Relaxed structures from a DFT study of an O vacancy near the interface of SiO2 on Si(110)

They can include metastable forms and reference structures, such as a clean host or a free molecule. Learned potentials proposed many of the starting structures, and made any amorphous part.

A reaction's end (H7O72Si152, net moment 1 μB), relaxed in r2SCAN:
231
Lattice="10.8886 0 0 0 11.5491 0 -0.1241 0.8352 31.0585" pbc="T T T"
Si 1.519 4.082 0.54
Si 1.506 0.298 0.609
Si 7.928 2.15 0.64
Si 7.958 6.063 0.638
Si 2.863 6.029 0.689
Si 1.437 7.881 0.674
Si 2.728 9.85 0.704
Si 2.907 2.189 0.784
Si 8.08 9.903 0.816
Si 6.654 0.192 0.882
Si 6.669 4.12 0.86
Si 6.687 8.02 0.852
Si 9.512 2.191 2.434
Si 0.033 4.108 2.438
Si 9.521 6.031 2.447
Si 0.022 0.289 2.492
Si 0.002 7.945 2.556
Si 9.555 9.895 2.623
Si 4.072 6.032 2.702
Si 3.997 9.872 2.693
Si 5.348 0.239 2.788
Si 4.049 2.195 2.806
Si 5.396 4.108 2.79
Si 5.386 7.983 2.773
Si 8.19 2.19 4.449
Si 1.299 0.275 4.507
Si 1.292 4.123 4.475
Si 8.192 6.037 4.455
Si 1.304 7.958 4.534
Si 6.824 0.265 4.59
Si 2.637 2.201 4.631
Si 6.84 4.115 4.598
Si 2.659 6.039 4.559
Si 6.834 7.966 4.595
Si 2.641 9.891 4.58
Si 8.188 9.895 4.555
Si 9.505 2.195 6.415
Si 10.853 4.127 6.422
Si 9.501 6.051 6.425
Si 5.43 0.276 6.487
Si 10.86 0.274 6.454
Si 4.064 2.203 6.498
Si 5.439 4.123 6.49
Si 4.067 6.043 6.453
Si 5.432 7.971 6.487
Si 10.86 7.968 6.472
Si 4.062 9.898 6.468
Si 9.512 9.897 6.489
Si 8.142 2.203 8.348
Si 1.343 4.129 8.346
Si 1.352 0.279 8.374
Si 6.78 0.278 8.406
Si 2.707 2.207 8.409
Si 6.785 4.128 8.409
Si 2.712 6.051 8.373
Si 8.138 6.057 8.356
Si 1.352 7.975 8.386
Si 6.777 7.98 8.416
Si 2.712 9.902 8.401
Si 8.139 9.903 8.399
Si -0.014 0.282 10.298
Si 5.421 0.282 10.325
Si 4.064 2.209 10.329
Si 9.512 2.205 10.267
Si -0.022 4.137 10.267
Si 5.426 4.134 10.329
Si 4.069 6.06 10.294
Si 9.509 6.064 10.274
Si -0.01 7.983 10.315
Si 5.426 7.987 10.343
Si 4.062 9.907 10.337
Si 9.518 9.905 10.307
Si 2.69 2.213 12.235
Si 8.15 2.207 12.191
Si 1.339 4.147 12.191
Si 6.798 4.139 12.239
Si 2.705 6.069 12.199
Si 8.153 6.07 12.202
Si 8.169 9.912 12.233
Si 1.337 11.833 12.236
Si 6.796 11.824 12.23
Si 1.342 7.991 12.256
Si 6.796 8.002 12.267
Si 2.702 9.915 12.267
Si 4.08 2.2 14.13
Si 9.526 2.212 14.093
Si -0.02 4.142 14.108
Si 4.101 6.09 14.086
Si 9.506 6.079 14.122
Si 5.429 11.837 14.146
Si 5.423 4.132 14.153
Si -0.012 7.994 14.197
Si 5.426 8.021 14.197
Si 4.042 9.924 14.217
Si 9.514 9.912 14.167
Si -0.012 11.838 14.168
Si 1.468 4.127 15.93
Si 8.21 2.227 16.021
Si 2.728 6.088 15.958
Si 8.073 6.086 15.985
Si 2.778 2.184 16.07
Si 6.781 4.126 16.076
Si 8.111 9.931 16.059
Si 1.331 11.867 16.115
Si 6.802 11.874 16.052
Si 1.308 7.983 16.165
Si 6.726 8.028 16.173
Si 2.676 9.916 16.174
Si 0.148 4.228 17.802
Si 9.494 5.98 17.808
Si 9.632 2.349 17.919
Si 4.042 6.048 17.879
Si 4.124 2.204 18.018
Si 5.441 4.147 18.039
Si 9.442 9.972 17.979
Si 5.472 11.824 17.988
Si 5.312 7.976 18.13
Si 10.721 7.975 18.056
Si -0.037 11.841 18.059
Si 4.007 10.006 18.151
O 8.578 2.788 19.117
O 8.591 5.541 19.128
O 2.967 6.155 19.116
H 3.214 2.178 19.201
O 0.962 4.405 19.235
O 6.438 11.716 19.32
O 6.363 4.171 19.419
O 8.546 10.098 19.366
O 0.867 11.623 19.423
O 3.164 10.338 19.544
O 6.086 7.667 19.576
Si 7.957 4.165 19.712
Si 1.942 5.379 20.084
Si 7.428 10.851 20.253
Si 0.371 7.937 20.354
Si 1.814 10.711 20.377
O 1.117 6.557 20.842
O 1.142 9.299 20.806
H 9.944 7.963 21.019
O 2.784 4.427 21.056
Si 6.102 8.179 21.105
O 6.65 9.703 21.089
O 8.319 4.133 21.263
O 8.064 11.898 21.309
O 2.044 11.575 21.721
O 4.619 8.212 21.774
O 6.975 7.199 22.078
Si 3.266 3.881 22.497
O 2.993 2.281 22.593
O 4.885 4.103 22.596
O 6.521 2.038 22.729
Si 8.746 4.601 22.727
Si 7.622 0.857 22.78
O 9.188 6.168 22.804
Si 2.06 1.029 22.995
O 9.988 3.724 23.255
Si 8.089 7.272 23.273
O 0.616 1.605 23.446
Si 4.425 8.332 23.379
O 8.388 8.872 23.434
Si 6.084 3.417 23.453
H 2.465 4.659 23.452
O 8.917 1.337 23.592
O 7.395 4.357 23.602
O 6.949 11.173 23.552
O 3.189 9.288 23.737
Si 10.155 2.282 23.983
O 4.086 6.857 23.979
O 5.797 8.909 24.037
Si 7.197 9.722 24.179
O 2.662 11.779 24.275
H 0.353 9.196 24.644
O 0.771 10.059 24.606
Si 2.369 10.254 24.75
O 7.817 6.841 24.835
O 5.516 3.186 24.966
Si 4.002 3.614 25.411
Si 3.581 6.634 25.505
O 10.105 2.518 25.591
O 1.976 6.899 25.612
O 7.592 9.941 25.731
O 10.273 7.127 25.923
O 3.958 5.142 26.008
O 9.047 4.859 26.14
Si 8.789 6.454 26.077
O 2.854 9.967 26.276
H 6.618 12.237 26.32
O 4.332 7.759 26.381
O 3.449 2.546 26.481
Si 0.796 6.985 26.714
Si 9.438 3.415 26.761
Si 6.749 10.857 26.786
O 5.305 10.19 26.95
Si 4.053 9.208 27.056
O 8.103 2.764 27.418
O 8.109 7.009 27.43
O 1.368 1.262 27.59
O 0.883 5.698 27.66
O 1.012 8.249 27.686
Si 2.658 2.197 27.828
O 10.453 3.552 28.02
O 7.466 10.818 28.235
O 9.851 11.979 28.344
O 2.162 3.573 28.531
O 9.68 9.375 28.503
Si 0.784 4.418 28.619
O 3.832 8.86 28.625
O 7.312 4.913 28.695
O 3.668 1.381 28.796
Si 7.406 3.315 28.774
Si 7.387 6.512 28.781
Si 0.525 12.074 28.756
O 5.891 2.764 28.854
O 5.887 7.12 28.863
Si 0.355 9.131 28.855
O 1.104 10.568 28.921
Si 8.921 10.757 28.884
Si 4.744 7.972 29.635
Si 4.799 2.005 29.764
O 8.267 2.894 30.095
O 8.278 6.931 30.083
O 0.652 1.29 30.182
O 0.551 4.848 30.162
O 0.476 8.466 30.321
O 3.756 6.971 30.44
O 8.846 10.85 30.491
O 5.542 0.852 30.609
O 5.506 8.978 30.642
H 3.543 10.677 30.619
O 4.042 3.032 30.76
H 5.593 5.019 30.781

A reaction's end (H7O72Si152, net moment 1 μB), relaxed in r2SCAN:
231
Lattice="10.8886 0 0 0 11.5491 0 -0.1241 0.8352 31.0585" pbc="T T T"
Si 1.52 4.091 0.544
Si 1.512 0.308 0.608
Si 7.933 2.162 0.64
Si 7.961 6.067 0.639
Si 2.866 6.042 0.677
Si 1.438 7.892 0.679
Si 2.731 9.859 0.706
Si 2.913 2.2 0.788
Si 8.093 9.911 0.82
Si 6.668 0.2 0.897
Si 6.669 4.128 0.863
Si 6.697 8.029 0.854
Si 9.517 2.2 2.434
Si 0.038 4.116 2.444
Si 9.524 6.037 2.448
Si 0.027 0.297 2.491
Si 0.004 7.95 2.56
Si 9.564 9.902 2.626
Si 4.072 6.039 2.693
Si 4.001 9.879 2.694
Si 5.35 0.247 2.795
Si 4.049 2.201 2.812
Si 5.394 4.114 2.79
Si 5.389 7.988 2.771
Si 8.189 2.196 4.447
Si 1.299 0.28 4.508
Si 1.293 4.129 4.479
Si 8.191 6.041 4.453
Si 1.305 7.962 4.536
Si 6.825 0.271 4.594
Si 2.635 2.205 4.635
Si 6.839 4.12 4.597
Si 2.66 6.044 4.553
Si 6.834 7.971 4.594
Si 2.642 9.896 4.579
Si 8.188 9.899 4.553
Si 9.502 2.199 6.414
Si 10.849 4.13 6.422
Si 4.065 6.046 6.448
Si 9.497 6.054 6.424
Si 5.427 0.279 6.488
Si 10.856 0.277 6.452
Si 4.062 2.206 6.5
Si 5.437 4.126 6.488
Si 5.429 7.974 6.484
Si 10.856 7.971 6.47
Si 4.059 9.901 6.468
Si 9.508 9.899 6.488
Si 8.135 2.204 8.345
Si 1.338 4.131 8.345
Si 1.346 0.28 8.372
Si 6.774 0.279 8.407
Si 2.701 2.208 8.408
Si 6.779 4.129 8.407
Si 2.706 6.052 8.366
Si 8.131 6.059 8.354
Si 1.346 7.976 8.384
Si 6.771 7.981 8.414
Si 2.706 9.903 8.399
Si 8.133 9.904 8.396
Si -0.023 0.282 10.294
Si 5.412 0.281 10.323
Si 4.055 2.208 10.328
Si 9.503 2.204 10.264
Si -0.032 4.136 10.262
Si 5.417 4.133 10.324
Si 4.061 6.06 10.286
Si 9.5 6.064 10.271
Si -0.019 7.982 10.31
Si 5.417 7.987 10.34
Si 4.053 9.906 10.335
Si 9.509 9.905 10.303
Si 2.677 2.211 12.231
Si 8.139 2.204 12.187
Si 1.326 4.144 12.185
Si 6.787 4.136 12.234
Si 2.692 6.067 12.187
Si 8.142 6.068 12.199
Si 8.158 9.911 12.228
Si 1.324 11.832 12.232
Si 6.785 11.822 12.228
Si 1.329 7.989 12.251
Si 6.785 8 12.264
Si 2.689 9.914 12.262
Si 4.065 2.196 14.125
Si 9.51 2.21 14.092
Si -0.035 4.139 14.1
Si 5.407 4.127 14.144
Si 4.089 6.087 14.069
Si 9.491 6.075 14.119
Si 5.414 11.833 14.142
Si -0.027 7.991 14.191
Si 5.411 8.019 14.191
Si 4.026 9.92 14.212
Si 9.501 9.909 14.162
Si -0.027 11.835 14.164
Si 1.456 4.122 15.917
Si 2.715 6.084 15.936
Si 8.185 2.224 16.017
Si 8.047 6.082 15.977
Si 6.783 11.868 16.049
Si 2.763 2.178 16.065
Si 6.754 4.123 16.07
Si 8.095 9.927 16.052
Si 1.315 11.861 16.111
Si 1.294 7.978 16.157
Si 6.707 8.027 16.169
Si 2.662 9.91 16.17
Si 0.118 4.221 17.774
Si 9.468 5.975 17.795
Si 9.609 2.341 17.912
Si 4.021 6.053 17.859
Si 4.106 2.198 18.015
Si 5.415 4.146 18.037
Si 10.7 7.965 18.043
Si 9.422 9.963 17.972
Si 5.455 11.819 17.988
Si 5.3 7.972 18.131
Si 3.992 9.999 18.148
Si -0.057 11.833 18.052
O 8.569 2.785 19.12
O 8.582 5.535 19.126
O 2.902 6.19 19.056
H 3.191 2.165 19.194
O 0.92 4.405 19.211
O 6.421 11.712 19.321
O 6.349 4.17 19.406
O 8.521 10.083 19.357
O 0.847 11.611 19.415
O 3.143 10.322 19.54
O 6.067 7.659 19.58
Si 7.941 4.162 19.709
Si 1.911 5.386 20.035
Si 0.343 7.921 20.341
Si 7.411 10.842 20.251
Si 1.789 10.693 20.367
O 1.092 6.542 20.831
O 1.116 9.282 20.791
O 2.804 4.42 20.949
H 9.916 7.947 21.006
Si 6.092 8.17 21.11
O 6.63 9.697 21.091
O 8.284 4.131 21.265
O 8.06 11.883 21.304
O 2.009 11.544 21.718
O 4.613 8.189 21.79
O 6.979 7.197 22.079
Si 3.301 3.858 22.383
O 3.051 2.239 22.48
O 4.931 4.06 22.463
Si 8.728 4.591 22.728
Si 7.657 0.836 22.788
O 6.559 2.017 22.77
O 9.185 6.154 22.801
Si 2.091 1.033 22.959
O 9.972 3.712 23.245
Si 8.095 7.264 23.272
Si 6.071 3.415 23.417
Si 4.431 8.318 23.396
O 8.402 8.861 23.437
O 0.677 1.658 23.45
O 8.982 1.29 23.567
O 7.381 4.354 23.614
O 6.982 11.16 23.568
O 3.198 9.277 23.76
Si 10.182 2.277 23.974
O 4.104 6.845 24.015
O 5.809 8.901 24.035
Si 7.211 9.705 24.189
O 2.704 11.794 24.244
H 2.951 3.766 24.461
H 0.36 9.246 24.634
O 0.786 10.104 24.592
Si 2.387 10.28 24.743
O 7.832 6.838 24.838
O 5.404 3.228 24.891
Si 3.987 3.695 25.517
O 10.106 2.513 25.584
Si 3.625 6.667 25.557
O 2.015 6.888 25.661
O 7.59 9.914 25.747
O 10.295 7.122 25.929
O 9.063 4.857 26.138
O 4.057 5.209 26.118
Si 8.807 6.453 26.078
H 6.704 0.707 26.29
O 2.849 10.013 26.28
O 4.364 7.837 26.378
O 3.517 2.587 26.573
Si 0.81 6.985 26.736
Si 9.444 3.411 26.757
Si 6.772 10.88 26.777
O 5.296 10.285 26.941
Si 4.064 9.277 27.059
O 8.103 2.773 27.416
O 8.126 7.005 27.432
O 1.385 1.276 27.597
O 0.879 5.702 27.69
O 1.02 8.256 27.698
Si 2.671 2.208 27.876
O 10.458 3.544 28.019
O 7.472 10.832 28.235
O 9.86 11.99 28.339
O 9.684 9.387 28.504
O 2.156 3.579 28.576
Si 0.772 4.418 28.641
O 3.855 8.91 28.625
O 7.29 4.918 28.689
Si 7.403 3.321 28.773
Si 7.386 6.517 28.777
Si 0.532 12.085 28.755
O 3.656 1.373 28.852
O 5.894 2.752 28.858
O 5.893 7.142 28.853
Si 0.358 9.142 28.86
O 1.109 10.578 28.921
Si 8.927 10.771 28.885
Si 4.753 7.999 29.627
Si 4.81 2.004 29.788
O 8.269 2.909 30.093
O 8.277 6.927 30.082
O 0.653 1.298 30.183
O 0.525 4.846 30.182
O 0.47 8.482 30.328
O 3.752 7 30.423
O 8.852 10.867 30.491
O 5.556 0.851 30.627
O 5.52 8.992 30.644
H 3.547 10.681 30.623
O 4.066 3.043 30.782
H 5.598 5.035 30.78

A reaction's end (H7O72Si152, net moment 1 μB), relaxed in r2SCAN:
231
Lattice="10.8886 0 0 0 11.5491 0 -0.1241 0.8352 31.0585" pbc="T T T"
Si 1.515 4.095 0.51
Si 1.49 0.317 0.606
Si 7.914 2.145 0.623
Si 7.948 6.106 0.641
Si 2.89 2.198 0.745
Si 2.852 6.036 0.695
Si 1.43 7.896 0.65
Si 2.713 9.868 0.694
Si 6.578 0.217 0.775
Si 6.679 4.136 0.828
Si 6.658 8.044 0.845
Si 8.034 9.94 0.775
Si 9.486 2.192 2.431
Si 0.01 4.111 2.408
Si 9.508 6.043 2.446
Si -0.005 0.291 2.481
Si 10.869 7.963 2.531
Si 9.512 9.909 2.598
Si 5.332 0.247 2.732
Si 4.063 6.04 2.705
Si 3.973 9.886 2.688
Si 4.052 2.213 2.761
Si 5.405 4.123 2.767
Si 5.365 8 2.77
Si 8.174 2.192 4.449
Si 1.282 0.281 4.495
Si 1.275 4.123 4.455
Si 8.18 6.042 4.455
Si 1.284 7.964 4.518
Si 8.17 9.898 4.547
Si 6.804 0.268 4.553
Si 2.631 2.205 4.593
Si 6.828 4.12 4.593
Si 2.641 6.041 4.558
Si 6.817 7.97 4.591
Si 2.623 9.897 4.578
Si 10.85 0.273 6.45
Si 9.491 2.192 6.418
Si 10.844 4.122 6.418
Si 9.49 6.047 6.426
Si 5.417 0.273 6.465
Si 4.047 2.2 6.479
Si 5.424 4.12 6.485
Si 4.047 6.039 6.463
Si 5.417 7.965 6.488
Si 10.849 7.966 6.466
Si 4.047 9.895 6.467
Si 9.499 9.895 6.483
Si 1.339 0.269 8.375
Si 6.768 0.27 8.396
Si 2.698 2.197 8.402
Si 8.132 2.195 8.356
Si 1.331 4.119 8.355
Si 6.771 4.119 8.41
Si 2.7 6.041 8.395
Si 8.13 6.046 8.362
Si 1.341 7.966 8.388
Si 6.765 7.968 8.419
Si 2.703 9.893 8.406
Si 8.129 9.893 8.398
Si 4.052 2.193 10.33
Si 9.502 2.191 10.281
Si -0.028 4.121 10.29
Si 5.416 4.119 10.336
Si 4.056 6.043 10.328
Si 9.501 6.047 10.284
Si -0.016 7.967 10.322
Si 4.056 9.89 10.344
Si 9.506 9.888 10.312
Si -0.023 11.814 10.305
Si 5.415 11.817 10.325
Si 5.419 7.968 10.354
Si 2.683 2.191 12.244
Si 8.144 2.189 12.211
Si 1.331 4.124 12.228
Si 6.788 4.12 12.249
Si 8.149 6.046 12.218
Si 8.158 9.887 12.243
Si 1.332 11.807 12.244
Si 6.79 11.805 12.238
Si 2.701 6.044 12.255
Si 1.338 7.969 12.268
Si 6.785 7.974 12.283
Si 2.703 9.892 12.281
Si 4.075 2.177 14.141
Si 9.526 2.185 14.116
Si 9.506 6.05 14.14
Si -0.018 4.115 14.163
Si 5.42 4.106 14.171
Si 4.082 6.057 14.172
Si -0.014 7.966 14.208
Si 5.423 7.98 14.223
Si 4.046 9.895 14.236
Si 9.501 9.88 14.181
Si -0.02 11.806 14.176
Si 5.428 11.815 14.16
Si 1.459 4.096 16.014
Si 8.098 6.038 16.02
Si 2.777 2.156 16.085
Si 8.228 2.195 16.056
Si 6.799 4.085 16.077
Si 2.72 6.052 16.085
Si 8.084 9.891 16.069
Si 1.329 11.841 16.118
Si 6.798 11.846 16.072
Si 1.309 7.957 16.178
Si 6.711 7.969 16.207
Si 2.677 9.891 16.191
Si 9.527 5.926 17.854
Si 4.129 2.164 18.029
Si 9.651 2.329 17.968
Si 5.464 4.092 18.03
Si 0.212 4.184 17.954
Si 4.028 5.952 18.038
Si 10.702 7.957 18.037
Si 9.436 9.951 17.965
Si 5.47 11.784 18.013
Si -0.04 11.818 18.056
Si 5.278 7.919 18.17
Si 3.998 9.966 18.178
H 3.225 2.173 19.219
O 8.594 2.753 19.169
O 8.588 5.511 19.155
O 6.45 11.699 19.337
O 6.371 4.118 19.416
O 1.027 4.323 19.406
O 3.163 5.848 19.439
O 8.554 10.073 19.359
O 0.869 11.612 19.416
O 6.124 7.665 19.583
O 3.139 10.289 19.564
Si 7.954 4.134 19.737
Si 1.935 5.311 20.339
Si 0.308 7.933 20.326
Si 7.456 10.838 20.258
Si 1.781 10.676 20.377
O 1.075 6.588 20.833
O 1.069 9.288 20.795
H 9.867 7.943 20.966
Si 6.118 8.183 21.106
O 6.686 9.697 21.108
O 8.283 4.131 21.294
O 8.124 11.877 21.299
O 2.462 4.561 21.674
O 4.622 8.252 21.74
O 1.983 11.499 21.744
O 6.958 7.189 22.092
O 4.976 4.01 22.361
O 3.099 2.135 22.468
O 6.621 2.02 22.742
Si 3.389 3.721 22.705
Si 8.739 4.601 22.749
Si 7.707 0.834 22.778
O 9.18 6.167 22.823
Si 2.089 0.984 22.978
O 9.993 3.726 23.243
Si 8.076 7.269 23.279
Si 4.419 8.362 23.343
Si 6.103 3.407 23.379
O 8.39 8.864 23.434
O 0.708 1.687 23.452
O 7 11.172 23.549
O 9.025 1.283 23.571
O 7.396 4.351 23.64
O 3.171 9.293 23.717
O 4.056 6.88 23.912
Si 10.207 2.293 23.974
O 5.784 8.935 24.021
Si 7.203 9.719 24.178
O 2.672 11.763 24.28
H 0.35 9.198 24.596
O 0.769 10.06 24.641
O 5.329 3.231 24.808
O 7.774 6.855 24.836
Si 2.37 10.245 24.757
Si 3.776 3.73 25.057
Si 3.497 6.685 25.423
O 1.909 7.034 25.52
O 10.119 2.552 25.576
O 7.585 9.935 25.733
O 3.745 5.155 25.854
O 10.225 7.214 25.885
O 3.072 2.652 26.049
O 9.074 4.911 26.122
Si 8.766 6.499 26.071
O 4.301 7.73 26.346
O 2.889 9.972 26.272
H 6.521 12.205 26.277
H 6.251 5.172 26.422
Si 9.459 3.463 26.739
Si 0.756 7.077 26.656
Si 6.733 10.849 26.783
O 5.338 10.107 27.017
Si 4.052 9.168 27.058
O 8.127 2.819 27.408
O 8.111 7.07 27.43
O 1.371 1.299 27.543
Si 2.636 2.301 27.563
O 0.86 5.779 27.584
O 0.998 8.322 27.642
O 10.481 3.602 27.989
O 7.485 10.904 28.211
O 2.202 3.66 28.341
O 9.872 12.044 28.346
O 3.808 1.571 28.423
Si 0.826 4.486 28.533
O 9.686 9.442 28.484
O 3.802 8.791 28.616
Si 0.553 12.133 28.732
Si 7.483 3.372 28.79
O 7.508 4.973 28.785
Si 7.431 6.571 28.801
Si 0.361 9.19 28.83
O 5.937 2.943 28.868
O 5.893 7.085 28.874
O 1.12 10.621 28.907
Si 8.934 10.824 28.87
Si 4.781 2.102 29.603
Si 4.737 7.938 29.634
O 8.316 2.866 30.098
O 0.63 4.888 30.088
O 8.29 7.068 30.096
O 0.697 1.347 30.156
O 0.488 8.499 30.284
O 5.49 0.929 30.472
O 3.762 6.942 30.457
O 8.841 10.889 30.479
O 3.919 3.022 30.617
O 5.485 8.972 30.625
H 3.538 10.713 30.615
H 5.577 5.015 30.771

A reaction's end (H7O72Si152, net moment 1 μB), relaxed in r2SCAN:
231
Lattice="10.8886 0 0 0 11.5491 0 -0.1241 0.8352 31.0585" pbc="T T T"
Si 1.509 4.069 0.527
Si 1.506 0.285 0.604
Si 7.945 6.051 0.641
Si 7.937 2.117 0.664
Si 2.845 6.009 0.712
Si 1.425 7.867 0.659
Si 2.72 9.833 0.7
Si 2.898 2.177 0.78
Si 6.667 8.005 0.824
Si 8.067 9.891 0.796
Si 6.629 0.166 0.89
Si 6.674 4.092 0.859
Si 0.016 4.089 2.426
Si 9.51 6.018 2.447
Si 0.013 0.268 2.486
Si 9.502 2.168 2.461
Si -0.008 7.931 2.546
Si 9.54 9.877 2.612
Si 4.066 6.026 2.714
Si 3.989 9.866 2.691
Si 5.34 0.234 2.803
Si 4.045 2.191 2.801
Si 5.394 4.102 2.788
Si 5.38 7.979 2.758
Si 1.291 0.264 4.502
Si 8.18 2.18 4.467
Si 1.282 4.114 4.466
Si 8.184 6.029 4.455
Si 1.295 7.949 4.528
Si 6.817 0.256 4.602
Si 2.628 2.192 4.624
Si 6.832 4.108 4.601
Si 2.65 6.03 4.566
Si 6.825 7.959 4.585
Si 2.634 9.881 4.579
Si 8.181 9.885 4.551
Si 9.5 2.191 6.425
Si 10.848 4.122 6.42
Si 9.494 6.046 6.424
Si 5.421 0.27 6.493
Si 10.855 0.268 6.452
Si 4.055 2.198 6.496
Si 5.431 4.118 6.492
Si 4.058 6.038 6.462
Si 5.425 7.965 6.482
Si 10.854 7.963 6.469
Si 4.054 9.891 6.469
Si 9.506 9.891 6.486
Si 1.338 4.129 8.347
Si 1.346 0.276 8.374
Si 6.774 0.277 8.41
Si 2.701 2.205 8.409
Si 8.136 2.201 8.355
Si 6.778 4.127 8.411
Si 2.706 6.05 8.384
Si 8.132 6.055 8.356
Si 1.346 7.973 8.386
Si 6.771 7.977 8.412
Si 2.707 9.899 8.403
Si 8.133 9.9 8.397
Si -0.019 0.284 10.299
Si 5.416 0.285 10.329
Si 4.058 2.212 10.33
Si 9.507 2.208 10.271
Si -0.026 4.14 10.27
Si 5.42 4.136 10.331
Si 4.064 6.062 10.308
Si 9.504 6.066 10.274
Si -0.014 7.985 10.315
Si 5.422 7.989 10.343
Si 4.058 9.908 10.339
Si 9.513 9.907 10.305
Si 2.684 2.22 12.237
Si 8.146 2.214 12.195
Si 6.794 4.146 12.241
Si 1.334 4.154 12.196
Si 2.702 6.075 12.219
Si 8.15 6.076 12.203
Si 8.165 9.918 12.231
Si 1.333 11.838 12.236
Si 6.793 11.831 12.233
Si 1.339 7.997 12.257
Si 6.792 8.007 12.267
Si 2.699 9.921 12.269
Si 4.078 2.213 14.13
Si 9.525 2.221 14.095
Si -0.022 4.152 14.115
Si 4.094 6.099 14.116
Si 9.504 6.09 14.123
Si 5.425 11.849 14.147
Si 5.421 4.143 14.156
Si -0.014 8.004 14.196
Si 5.422 8.03 14.198
Si 4.04 9.935 14.219
Si 9.51 9.921 14.164
Si -0.014 11.847 14.17
Si 1.467 4.14 15.938
Si 8.211 2.239 16.022
Si 2.725 6.099 16.002
Si 8.068 6.103 15.984
Si 2.782 2.2 16.074
Si 6.786 4.138 16.071
Si 8.101 9.946 16.051
Si 1.335 11.885 16.115
Si 6.796 11.89 16.053
Si 1.312 8 16.163
Si 6.712 8.041 16.177
Si 2.679 9.933 16.178
Si 0.149 4.254 17.811
Si 9.494 6.005 17.802
Si 9.636 2.373 17.917
Si 4.037 6.041 17.936
Si 9.453 10.002 17.95
Si 4.13 2.221 18.023
Si 5.456 4.158 18.034
Si 10.716 8.007 18.035
Si 5.474 11.838 17.996
Si 5.295 7.988 18.139
Si -0.029 11.873 18.058
Si 3.999 10.026 18.164
O 8.582 2.807 19.116
O 8.593 5.565 19.123
H 3.222 2.214 19.209
O 0.953 4.444 19.248
O 3.047 6.069 19.248
O 8.561 10.116 19.337
O 6.451 11.735 19.321
O 6.373 4.188 19.416
O 0.866 11.677 19.431
O 3.148 10.369 19.549
O 6.106 7.696 19.566
Si 7.966 4.187 19.708
Si 1.895 5.403 20.153
Si 7.46 10.873 20.237
Si 0.331 8.004 20.335
Si 1.805 10.758 20.388
O 1.073 6.63 20.824
O 1.106 9.357 20.806
H 9.896 8.03 20.986
Si 6.108 8.221 21.09
O 6.701 9.724 21.085
O 8.341 4.158 21.255
O 2.547 4.467 21.276
O 8.121 11.912 21.283
O 4.61 8.325 21.715
O 2.05 11.61 21.738
O 6.924 7.221 22.093
O 4.918 4.109 22.411
O 6.552 2.059 22.642
Si 3.299 3.876 22.574
Si 7.651 0.883 22.741
O 3.071 2.263 22.662
Si 8.732 4.632 22.727
O 9.155 6.203 22.809
Si 2.071 1.051 23.027
Si 6.063 3.432 23.339
O 9.974 3.771 23.278
Si 8.043 7.289 23.285
Si 4.391 8.417 23.317
O 0.627 1.666 23.422
O 8.352 8.883 23.447
O 6.956 11.212 23.513
O 8.931 1.367 23.573
O 7.362 4.378 23.572
O 3.147 9.355 23.689
O 4.016 6.93 23.853
Si 10.162 2.317 23.975
O 5.751 8.976 24.023
Si 7.169 9.766 24.162
O 2.608 11.797 24.33
H 0.363 9.165 24.613
O 0.749 10.041 24.678
O 5.4 3.163 24.789
O 7.759 6.839 24.839
Si 2.348 10.261 24.771
Si 3.475 6.649 25.352
O 1.888 6.986 25.501
O 10.109 2.524 25.587
O 3.742 5.112 25.69
O 7.566 9.999 25.711
O 10.214 7.105 25.92
Si 4.526 3.735 26.018
O 8.983 4.837 26.131
Si 8.735 6.435 26.074
O 4.272 7.671 26.317
O 2.901 9.945 26.268
H 6.392 12.189 26.336
O 3.407 2.604 26.37
Si 0.762 7 26.664
Si 9.443 3.414 26.759
Si 6.694 10.835 26.804
Si 4.041 9.101 27.049
H 5.4 4.019 27.144
O 5.352 10.006 27.053
O 8.063 6.983 27.434
O 8.143 2.73 27.458
O 1.405 1.254 27.562
O 0.95 5.706 27.591
O 0.968 8.255 27.648
Si 2.689 2.209 27.754
O 10.478 3.59 27.993
O 7.481 10.901 28.212
O 9.883 12.001 28.335
O 2.194 3.575 28.488
O 9.665 9.401 28.499
Si 0.83 4.441 28.573
O 3.773 8.72 28.605
O 3.742 1.413 28.702
Si 0.561 12.076 28.733
Si 7.496 3.273 28.842
O 7.379 4.87 28.751
Si 7.383 6.472 28.8
Si 0.343 9.136 28.833
O 5.859 7.02 28.874
O 1.116 10.56 28.895
Si 8.929 10.797 28.87
O 6.006 2.69 28.991
Si 4.721 7.894 29.633
Si 4.805 1.973 29.779
O 0.599 4.878 30.115
O 8.269 6.941 30.086
O 0.696 1.289 30.158
O 8.382 2.877 30.152
O 0.473 8.464 30.297
O 3.756 6.908 30.478
O 8.836 10.885 30.478
O 5.494 8.934 30.602
H 3.527 10.648 30.608
O 4.014 3.011 30.735
O 5.46 12.343 30.663
H 5.593 4.978 30.786
